Q: What does r2SCAN on HSE06 geometries give for the Mg–Ti complex (Mg_{Zr}–Ti_{Zr}) in monoclinic zirconium dioxide (charge -1, spin 1/2, about C1 symmetry, nucleus: Zr with 7 O at 2.06 to 2.26 Å, 2.26 Å from the atom with the most spin) (remark: this charge is never the stable one)?
A: The e²qQ/h (⁹¹Zr) is -30.8 MHz and the Voronoi atomic spin population ρ is -0.013 electrons.